compound, symmetry, system, method, result
Sr3Pd2Cu, P-3m1, -, "r2SCAN, from the optical spectrum", "ωp,intra 4.54 eV"
Na3P, "Fm-3m, #225", -, DFT (r2SCAN), magnetic moment 0.00 μ_B/atom
NbC8, P6/mmm, -, DFT (LDA), shear modulus of elasticity 134 GPa; Young modulus 343 GPa
PdAu2Be3, P4mm, -, linear response in r2SCAN, electron-phonon coupling constant λ 0.45
Mg2Al3Si5, P4/mmm, (101) surface, DFT (r2SCAN), surface energy per unit area 0.69 J m⁻²
K2CdZnP2, "Pmm2, #25", -, r2SCAN+rVV10, formation enthalpy -0.50 eV per atom
B4As3P, "I-42m, #121", -, DFT (r2SCAN), formation enthalpy -0.19 eV per atom
SrCd2As2, P-3m1, -, r2SCAN+rVV10, volume 25.4 Å3/atom
KCuZnAs, "R3m, #160", -, r2SCAN+rVV10, bulk modulus K 38 GPa
Rb16PdGe7Cl46, "I4/mmm, #139", -, r2SCAN+rVV10, bulk modulus K 18 GPa
pseudobrookite MgTi2O5, -, -, r2SCAN+rVV10, magnetic moment 0.00 μ_B/atom
tungstenite (WS2), "P6_3/mmc, #194", -, hybrid DFT (HSE06), HSE06 minimum same-k energy spacing from the lowest conduction band to the next near the conduction band minimum (up to 5 eV) 0.72 eV; limited conduction-band DOS effective mass from HSE06 1.73 m_0
BaTh2GeNb2O12, "C2/c, #15", -, hybrid DFT (HSE06), calculated bandgap 5.31 eV
Cs2HgGeTe4, "C2/c, #15", -, r2SCAN+rVV10, formation enthalpy -0.66 eV per atom
In6Ga2SeS7, "R3m, #160", -, r2SCAN+rVV10, volume 25.6 Å3/atom
TiV2C3, P-3m1, -, DFT (PBEsol), volume 9.1 Å3/atom
LiScRhH6, "F-43m, #216", -, DFT (r2SCAN), volume 7.9 Å3/atom
Cs2TlP7, "Cm, #8", -, DD-r2SCANH with spin-orbit coupling, energy by which the lowest direct gap exceeds the band gap with the DD-r2SCANH functional 0.10 eV
W2MoAl2Si4, "C222, #21", -, DFT (r2SCAN), shear modulus of elasticity 150 GPa; Young modulus 363 GPa
Sc3N2S, "P6_3/mmc, #194", -, DFT (r2SCAN), shear modulus of elasticity 124 GPa; Young modulus 298 GPa
LaAl2Si2, "P-3m1, #164", "gap: HSE06, wavelength: 365, period: 100, width: 30, height: 150", "Meep, on PBEsol", extinction ratio of the wire-grid polariser at a wavelength of 365 nm 39.1 dB; wire-grid polarizer transmittance at 365 nm 65 %
Cs2WO2F4, Cm, -, DFT (r2SCAN), magnetic moment 0.00 μ_B/atom
Cu2HgTiSe4, "I-42m, #121", "temperature: 600, bands: hse06, carriers: holes, doping: 19", phonons at Γ and the response to a field (r2SCAN), DC dielectric constant specified in the AMSET settings 20.2; effective polar-mode energy Epo 13 meV
Hf2Ir4InSn, "P4/mmm, #123", -, DFT (PBEsol), volume 16.6 Å3/atom